Simulation summary

With DFT (PBE), we obtain for Ga3Al2As3Sb2 (#119) an a-axis length of 4.204 Å, a c of 29.62 Å, a mass per unit volume of 4.640 g/cm³, a mean nearest-neighbor separation of 2.547 Å and a closest atom–atom distance of 2.520 Å.